| Compound | Case | Functional | Remark | Result |
|---|---|---|---|---|
| freestanding Hf₀.₅Zr₀.₅O₂ membrane with (111) faces and 5 cation layers, derived from the polar oIII polymorph (Pca2_1) | polar axis c, Hf and Zr in alternate planes, with 1 × (OH⁻ added on the positive face and H⁺ added on the negative face) per 45 Å² cell | one-shot HSE06 on r²SCAN+rVV10 orbitals and geometries | not checked against measurements; sensitive to the arrangement of H; the k-mesh can miss a band edge | depth of the bulk conduction band minimum below the vacuum level of the positive polar face 1.94 eV; χ (bulk CBM, P⁻ surface) 1.39 eV |
| freestanding HfO₂ membrane with (100) faces and 3 cation layers, derived from the polar oIII polymorph (Pca2_1) | polar axis c, bare | one-shot HSE06 on r²SCAN+rVV10 orbitals and geometries | not checked against measurements; it may have no barrier to the lower form; only metastable; the k-mesh can miss a band edge | depth of the bulk conduction band minimum below the mean vacuum level of the two faces 2.11 eV |
| vacuum-separated ZrO₂ (111) slab containing 5 cation layers and constructed from the monoclinic structure (space group P21/c) | with 4 H2O taken up on each face per 49 Å² cell | r²SCAN+rVV10 | not checked against measurements; sensitive to the arrangement of H; the k-mesh can miss a band edge | depth of the bulk conduction band minimum below the mean vacuum level of the two faces 2.26 eV |